Computed values

Task: estimate the HSE06 result for HgCa$_2$O$_3$ in R-3m.
Answer: electron band mass 0.70 m0

Task: estimate the r2SCAN result for Rb2Li2SnO4 in C2/m.
Answer: electron band mass 0.41 m0

Q: What does PBEsol+U give for Cu$_2$NaPSe$_4$ in I-42m?
A: The electron band mass is 0.17 m0.

Q: What does PBEsol give for HgSnSrO$_2$Br$_2$ in Cm?
A: The electron band mass is 0.71 m0.

Task: estimate the r2SCAN result for ZnAg$_2$O$_2$ in Ibam.
Answer: electron band mass 0.41 m0

Task: estimate the r2SCAN+D3(BJ) result for Cd2Cl3Br in Pmm2.
Answer: electron band mass 0.36 m0

Q: What does PBEsol give for Ir$_2$ZnS$_4$ in Fd-3m?
A: The electron band mass is 0.30 m0.

Task: estimate the r2SCAN result for InGa4AlSb6 in P3m1 (remark: doubtful: the gap is so narrow that the bands may be inverted).
Answer: electron band mass 0.12 m0